DFT results

F6InSb (space group R-3, no. 148) by DFT (PBEsol) → G_VRH 13.00 GPa, Young's modulus (Voigt–Reuss–Hill average) 25.83 GPa, elastic stiffness coefficient c11 23.93 GPa, elastic stiffness coefficient c12 -10.85 GPa, elastic stiffness coefficient c13 8.48 GPa